First-principles data

one iodine atom incorporated on the zirconium sublattice of ZrSi2 at 4.3 Å below the silicon-terminated (021) face, axes c < a < b, I relaxes off the site
functional: rev-vdW-DF2
height of I above the clean surface's top atoms: -4.07 Å
displacement of I from the lattice site: 0.93 Å
distance from I to the nearest Si: 2.70 Å
distance from I to the nearest Zr: 3.08 Å
Bader charge of I: -0.33 e
largest displacement of a host atom: 0.88 Å